First-principles data

According to HSE06, a substitutional technetium impurity at the hafnium site in monoclinic HfO2 in P2_1/c, no. 14 (net spin 1 μB at charge -2 and 0 μB at charge -3) (remark: one charge is never the lowest (negative U); a lower electronic state was found; the host also self-traps holes; such energies were too low in their lab check) has a vertical PL energy, valence band hole captured by the defect at q = -3 of 3.90 eV.